Computed values

compound	symmetry	case	method	RMS displacement of Tl along one axis at 298 K (r2SCAN) [Å]
tetragonal GaTe2Tl	I4/mcm	element: Tl	r2SCAN, harmonic	0.253